First-principles data

compound & case & theory & remark & result \\
\hline
bare (111)-oriented copper surface & Hf atom (bonded to 3 N and 5 C) of intact adsorbed HfCp(NMe2)3, coverage 0.67 × 10¹⁴ cm⁻² & r2SCAN ΔSCF on r2SCAN+rVV10 geometries & not checked against measurements; less sure for a transition metal in a compound & core-level Hf 4f7/2 binding-energy shift (relative to Hf bonded to 3 N and 5 C in gaseous HfCp(NMe2)3, after adding the adsorbate-free surface's work function) 0.61 eV; initial-state part of the Hf 4f7/2 shift (relative to Hf bonded to 3 N and 5 C in gaseous HfCp(NMe2)3, after adding the adsorbate-free surface's work function) 2.71 eV; final-state (screening) part of the Hf 4f7/2 shift (relative to Hf bonded to 3 N and 5 C in gaseous HfCp(NMe2)3, after adding the adsorbate-free surface's work function) -2.10 eV \\
cubic BAs & hafnium at the boron position & HSE06 & spin-orbit coupling matters here, and is left out; less sure for a partly filled d or f shell; this method missed its lab check & transition level above valence band (+1/0) 1.38 eV; transition level below conduction band (+1/0) 0.45 eV; transition level above valence band (0/-1) 1.63 eV; transition level below conduction band (0/-1) 0.20 eV \\